Calculated properties

PBE predicts that tetragonal Ni2BiBr (space group P-4m2, tetragonal) has a density of states within about 0.2 eV of the Fermi level of 0.610 states/eV per atom and a mean Fermi velocity of 1.565 10⁵ m/s.